According to r²SCAN molecular dynamics, the recoil ejection of OSiF2(OH) from the surface of free-OH-terminated a-SiO2, reconstructed, then dosed with HF at 5.5 nm⁻² (kick along the outward normal to the group OSiF2(OH) as a whole, which has 1 O-Si bond to the surface and whose O lies 2.54 Å below the highest atom, 1.45 nm² cell at 0 K, one trajectory after a recoil of 14.4 eV) (remark: a learned potential made the glass) has a normal component of the OSiF2(OH) kinetic energy after 134.36 fs of 1.24 eV, a normal component of the OSiF2(OH) kinetic energy after 166.43 fs of 1.07 eV and a normal component of the OSiF2(OH) kinetic energy after 203.07 fs of 0.97 eV.